| crystal | system | functional | remark | bulk energy difference ΔE, parent phase minus monoclinic (P21/c) phase [meV per cation] |
|---|---|---|---|---|
| a free-standing (110) film of 8 cation layers cut from polar orthorhombic (Pca21) HfO2 | polar axis c, with 3 × (O replaced by 2 F) on each face per 36 Å² cell | r2SCAN on r2SCAN+rVV10 geometries | not checked against measurements | 61.7 |
| unsupported 6-cation-layer (001) slab cleaved from ferroelectric o-ZrO2 (Pca21) | polar direction [001], HCl taken up on top and bottom (2 each per 27 Å² cell), faces identified by the polarization of the freshly cut slab | HSE06 on r2SCAN+rVV10 geometries | not checked against measurements | 62.7 |